Computed values

| Crystal | Symmetry | Case | Method | Remark | Result |
|---|---|---|---|---|---|
| (0001)-oriented β-Si3N4 with 6.0 OH and 6.0 NH surface species per nm² | - | band of the O-H stretch of OH bonded to Si (one mode per cell) at the reacting site after the step O-H* + HfCl4 → O-HfCl3* + HCl, 1.5 nm² cell | rev-vdW-DF2 | the product may have lower forms | mean bond distance of the stretching bonds 0.973 Å |
| Ge(100)-(2×1), with one OH and one H on each dimer, and every OH on the same side of the row | - | surface O atom (bonded to H, and to Zr of the adsorbate; donating an H bond to Cl; level with the adsorbate-free surface's top heavy atom) beside reacted ZrCl4 (split into Cl3HOZr (with OH from the slab, on O) and Cl (on Ge)), coverage 0.78 per nm² | r2SCAN+rVV10 | other products may be lower | O–H bond length 0.97 Å; distance from surface O to the bonded Zr atom of the adsorbate 1.92 Å; donated H-bond length (H···Cl) 2.24 Å |
| anatase-type TiO2 containing 1 interstitial H and 1 Ti-site In for every 16 formula units | - | lowest arrangement found, stress-free, space group Pm, the ideal anatase cell's axes a ≤ b | DFT-LDA | not checked against measurements | a-axis lattice constant 3.745 Å; unit-cell dimension b 3.778 Å; cell length c 9.570 Å; volume per f.u. 33.85 Å3; largest cell-angle deviation Δθ_max from 90° 0.2 deg |
| amorphous In-Ga-Zn-O (In:Ga:Zn = 1:4:1) | - | O atom (bonded to 3 Ga; 3.70 Å from the defect) at interstitial H (charge -1; as H on metal; nearest metals Ga at 1.7 Å, Zn at 1.9 Å, Ga at 2.5 Å, Ga at 2.6 Å and Ga at 3.2 Å) | r2SCAN meta-GGA | not checked against measurements; a learned potential made the glass; usually not the lowest form at this charge; without the cell's charged background, about 0.2 eV higher per unit of positive charge; with the core hole its sign may differ | O 1s binding energy shift in the initial-state approximation, relative to the O mean in the pristine film 0.35 eV; initial-state O 1s core-level binding energy shift relative to the same atom in the defect-free structure -0.07 eV |
| gaseous GaCl(NMe2) | - | name: chloro(dimethylamido)gallium | binary-encounter-Bethe (BEB) theory on G0W0 levels//ωB97X-D3(BJ) | not checked against measurements | electron energy at which the ionization cross section peaks 72 eV |
| InN(0001) with adsorbed H | - | reaction InCH3(g) → InCH3* (adsorption of a growth species), H on three top atoms in four, 1.30 nm² cell | r2SCAN+rVV10 | not checked against measurements | adsorption energy Ead (more negative means stronger binding) -2.39 eV |
| low-density a-InGaZnO4 model with ρ = 5.53 g·cm⁻³ | - | O atom (neighbours Ga at 1.81 Å (which has 4 O), Ga at 1.88 Å (4 O), In at 2.18 Å (4 O); 3.3 Å from the defect) at an O vacancy with one H 2.4 Å away (charge 0; as H on metal; the missing O was bonded to 2 In and 1 Zn; the metals nearest to the vacant site are In at 1.9 Å, In at 2.3 Å, Zn at 2.4 Å, In at 3.2 Å and Zn at 3.3 Å) | LAK on r2SCAN geometries | a learned potential made the glass; this form is never the stable one in HSE06 | s contribution to the local spin moment in the PAW sphere 0.006 electrons; p spin population ρp inside the atom's PAW sphere 0.036 electrons |
| a-SiOCN containing 11 at.% H (Si40O40N18C10H14 cell) | - | reaction Si-N + CH3OH → Si-OCH3 + H-N of one molecule with one Si-N bond, at one 1.75 Å bond picked for a low product, with the attacked Si bonded to 2 O and 2 N, and the leaving N to 3 Si at angles of 125° and 126° to the bond | rev-vdW-DF2 on r2SCAN+rVV10 geometries | not checked against measurements; the glass is a bond-switching model | reactant complex energy with respect to the isolated molecule and the empty glass -0.77 eV |
| surface step Si2H6* + Cl* → SiH3SiH2* + HCl* on the Si-terminated TaSi2(10-12) surface carrying 9.2 preadsorbed Cl per nm² | - | 1.53 nm² cell | RPBE//rev-vdW-DF2 | the layer has a lower arrangement that the search missed; the barrier may be too high, as the path starts above the reactants' lowest state; the surface itself rearranges; may include a further rebuilding of the surface; the layer is metastable; the clean surface was searched harder than the layer; it binds differently on the clean surface | change in transition-state energy from the clean surface, with both energies relative to the gas 3.67 eV |
| amorphous ternary oxide containing indium and gallium in a mole ratio of 1 to 5 | - | O atom (neighbours Ga at 1.88 Å (which has 4 O), Ga at 1.90 Å (4 O), Ga at 1.93 Å (4 O); 3.81 Å from the defect) at an O vacancy (charge +2; the missing O was bonded to 3 Ga; nearest metals Ga at 1.7 Å, Ga at 2.1 Å, Ga at 2.2 Å, Ga at 2.5 Å and Ga at 3.3 Å) | LAK on r2SCAN geometries | such values missed their lab check; a learned potential made the glass | ¹⁷O quadrupolar coupling constant C_Q 4.39 MHz; electric-field-gradient (EFG) asymmetry η 0.34 |
| Zr2Al2O7 (amorphous) | - | one N2 molecule, at one cell's lowest site, centred 2.51 Å from the nearest atom of the undisturbed glass, closest contact N to Al 2.16 Å | rev-vdW-DF2 on r2SCAN+rVV10 geometries | not checked against measurements; a learned potential made the glass; for the intact gas, which may also react with the glass | gas insertion energy E_ins (w.r.t. the free gas, negative for binding) 1.04 eV |
| amorphous ternary oxide containing gallium and zinc in a mole ratio of 2 to 1 | - | Zn atom (bonded to 4 O at 1.93 to 2.11 Å), defect-free, quenched sample 8 | r2SCAN with semicore states | such values missed their lab check; a learned potential made the glass | C_Q (e²qQ/h) of ⁶⁷Zn 20.3 MHz |
| Co diffusion along the coincidence interface of Cu(111) with O-terminated α-quartz SiO2(0001) | - | matched at 4:1 surface cells, rotated by 0°, SiO2 strained by 2.8% and 2.8% | DFT (PBEsol) | the same calculation in r2SCAN missed its lab check; an idealized interface | activation energy for diffusion along [1-21] (including any defect formation energy) 1.44 eV |
| dangling bond on an O atom bonded to one Si, near the interface between SiO2 and Si(001), model 3 | - | 5.3 Å into the amorphous SiO2 from interface 1, total charge 0, reaction: O-H + H′2 → O-H′ + HH′ | HSE06 + transition-state theory with a kT/h prefactor | one path at one site in one model; this method missed its lab check | common logarithm of the forward rate coefficient in s⁻¹, with zero-point correction, at 125 °C -21.9; common logarithm of the forward rate coefficient in s⁻¹, with zero-point correction, at 400 °C -7.4 |
| 4H-SiC(000-1) with one H per top C atom, after an uptake of 24.4 O nm⁻² | - | reaction H2O(g) → O(surface) + H2(g), 0.98 nm² cell | rev-vdW-DF2//r2SCAN+rVV10 | r2SCAN+rVV10 missed its lab check on metals; a rebuilt layer, which a real surface needn't reach; on the hexagonally stacked one of this polytype's two terraces | average reaction energy from zero to this coverage -0.61 eV |
| MoC | P-6m2 | Be migration by the vacancy mechanism, on C's site, paired with a vacancy of C | optB86b-vdW on r2SCAN geometries | the same calculation in r2SCAN missed its lab check | activation energy of diffusion at a fixed vacancy concentration 1.95 eV |
| elementary step RuH2* → RuH* + H* at the Al/Ru-terminated (110) surface of RuAl | - | - | optB88-vdW//rev-vdW-DF2 | this method puts whole depositions too far uphill | ΔE of reaction with adsorbates at infinite separation -0.22 eV |
| YAG (Y3Al5O12) | Ia-3d | interstitial Ar | r2SCAN meta-GGA | the guest may have taken a host atom's site; this charge state isn't settled | minimum Ar–Al interatomic distance in charge state +3 2.52 Å |
| α-quartz GeO2 | P3121 | vacancy of Ge next to interstitial H, charge 0, C1 symmetry, local vibrational mode: the 4th highest of 4, mostly of atoms other than the defect's H and O, in a phonon gap | r2SCAN meta-GGA | its lab check passed, but had no case like this | Δω_harm (¹⁶O → ¹⁸O at the defect O) -0.6 1/cm |
| amorphous ternary oxide containing indium and gallium in a mole ratio of 1 to 2 | - | O atom (bonded to 3 Ga; 3.93 Å from the defect) at an O vacancy holding one H (charge -1; as H on metal; the missing O was bonded to 1 In and 3 Ga; nearest metals Ga at 1.4 Å, Ga at 2.0 Å, Ga at 2.3 Å, In at 3.1 Å and Ga at 3.3 Å) | HSE06 on r2SCAN geometries | such values missed their lab check; a learned potential made the glass; metals trap two of the electrons, and in HSE06 such forms are almost never as stable as charge +1 | ¹⁷O quadrupolar coupling constant C_Q 3.51 MHz |
| Si(100)-(2×1) with one OH and one H coadsorbed on each dimer in a non-alternating arrangement along the row | - | C atom (in a molecule with no bond to the surface; bonded to 3 F and C) of intact adsorbed CF3COOH, coverage 0.85 per nm² | PBEsol ΔSCF on r2SCAN+rVV10 geometries | not checked against measurements; the surface is metastable, as it has a lower form; at best metastable, as a reacted form is lower; less sure, as electrons probably drifted into a level that the hole pulls down | C 1s BE shift (reference: C attached to C and 3 F in CF3COOH vapor) -1.67 eV |
| amorphous In-Ga-Zn oxide (In:Ga:Zn = 2:1:3) | - | In atom (neighbours O at 2.13, 2.19, 2.19, 2.22 and 2.23 Å; H at 1.97 Å; nearest metal Zn at 2.96 Å; 1.97 Å from the defect) at an O vacancy holding one H (charge +1; as H on metal; the missing O was bonded to 4 In; nearest metals In at 2.1 Å, In at 2.2 Å, In at 2.4 Å, In at 2.7 Å and Zn at 3.0 Å) | r2SCAN meta-GGA | not checked against measurements; a learned potential made the glass; without the cell's charged background, about 0.2 eV higher per unit of positive charge; with the core hole its sign may differ | In 1s binding energy shift in the initial-state approximation, relative to the In mean in the pristine film -0.04 eV; initial-state In 1s core-level binding energy shift relative to the same atom in the defect-free structure 0.34 eV |
| amorphous Ga2O3 | - | O atom (bonded to 3 Ga; 3.97 Å from the defect) at interstitial H (charge -1; as H on metal; nearest metals Ga at 1.6 Å, Ga at 2.0 Å, Ga at 2.7 Å, Ga at 2.9 Å and Ga at 2.9 Å) | r2SCAN meta-GGA | such values missed their lab check; a learned potential made the glass; usually not the lowest form at this charge | ¹⁷O quadrupolar coupling constant C_Q 5.63 MHz; electric-field-gradient (EFG) asymmetry η 0.36 |
| one Na atom on free-standing pristine monolayer 1H-WSe2, at 4% biaxial tension | - | where it lands, in a periodic sheet of 81 atoms | r2SCAN+rVV10 | the spin state depends on the k-mesh | highest occupied eigenvalue aligned to the electrostatic vacuum potential on the atom's side -3.72 eV; LUMO level, with the atom-side vacuum level as zero -3.63 eV |
| the reaction Sc(Me-amd)Cp2* → Sc(cyclo[CCHCHCHCH])(Me-amd)(Cp)* + H* on Al/Sc-terminated Al3Sc(111) precovered with 2.5 CH3CH(CH2)CH3 per nm² | - | 2.03 nm² cell, Me-amd: N,N'-dimethylacetamidinate | rev-vdW-DF2 | this method missed its lab check on clean surfaces' barriers; any barrier to entering the layer is left out | TS energy vs. gas-phase reactant 0.01 eV |
| O interstitial near the amorphous HfO2/amorphous In2O3 interface | - | 6.8 Å into the amorphous In2O3 from interface 1, bonded to 1 In + 2 O at charge +2, bonded to 4 In at charge -2 | HSE06 hybrid DFT | one site in one model; the defect moves or rebonds away from this site; its depth differs with its charge; this method missed its lab check | isotropic part of the 17O hyperfine tensor at the atom with the largest spin, charge state -1 -36.8 MHz |
| Si2H6* + Br* → SiH3SiH2* + HBr* on Si-terminated tetragonal MoSi2(112) at a precoverage of 6.5 Br/nm² | - | 1.24 nm² cell | harmonic transition-state theory on optB88-vdW//rev-vdW-DF2 | the same calculation in rev-vdW-DF2 missed its lab check on clean surfaces' barriers; the surface itself rearranges; the layer has a lower arrangement that the search missed; the barrier may be too high, as the path starts above the reactants' lowest state; the layer rearranges into a higher form than its reference, and a lower one may exist | lg(kf/s⁻¹) at 200 °C, site-normalised, unit coverages -12.0; lg(kf/s⁻¹) at 300 °C, site-normalised, unit coverages -7.8; lg(kf/s⁻¹) at 400 °C, site-normalised, unit coverages -4.9 |
| reactant complex of the gas-phase reaction Ru(C2H5)Cp(CO)2 + Si(NH2)(OSiH3)3 → Ru(NHSi(OSiH3)3)Cp(CO)2 + C2H6 | - | singlet; second reactant: a molecular model of an amino group on oxide; surface modeled: silicon oxynitride | ωB97M-V//ωB97X-D3(BJ) | not checked against measurements | enthalpy relative to the separated reactants at 298 K -28.4 kJ/mol |
| gallium arsenide (GaAs) | - | S(As)-Va(Ga) complex, charge 0, spin 1, about Cs symmetry, nucleus: As with 3 Ga at 2.44 to 2.47 Å, 3.61 Å from the atom with the most spin | HSE06 hybrid DFT | the ground state is unsure; the isotropic part lacks core polarization; in a test radical the isotropic part was over 25% off the all-electron value | principal HFCC A(⁷⁵As), smallest in magnitude 220 MHz; arsenic-75 hyperfine tensor eigenvalue with the middle absolute value 222 MHz; arsenic-75 hyperfine tensor eigenvalue with the largest absolute value 360 MHz |
| rock-salt lead selenide | - | point defect Ru(Pb) | DD-RSH-CAM | this method missed its lab check | upper limit of the stable charge-state range 1 e; lowest stable charge state 0.00 e |
| α-Al2O3 | R-3c | Zn on Al's site next to interstitial Cu, charge +1, spin 1/2, about C1 symmetry | DD-PBE0 on HSE06 geometries | - | net spin magnetization summed over all Al sites 0.00 electrons; net spin magnetization summed over all Cu sites 0.74 electrons; net spin magnetization summed over all O sites 0.26 electrons; net spin magnetization summed over all Zn sites 0.00 electrons |
| the aqueous cleavage of the Si-H bond of Si(GeH3)3-H (a cluster model of SiGe) by HF2⁻ with NH4⁺ | - | 3 further explicit waters, etchant at 1 mol/L, its parts already together, associative path | PBE0-D3(BJ)/SMD//B3LYP-D4 | this method missed its lab check | relative Gibbs energy of the pre-reactive complex (25 °C, separated reactants as zero) 24.2 kJ/mol; free energy ΔG of the reaction intermediate referenced to infinitely separated reactants (adduct, 25 °C) 67.5 kJ/mol; G(TS2) − G(separated reactants) for the Si–H bond-breaking and H-transfer step at 25 °C 87.1 kJ/mol; relative free energy of the product complex (PC) at 25 °C, with the sum of the isolated reactants set to zero -11.9 kJ/mol |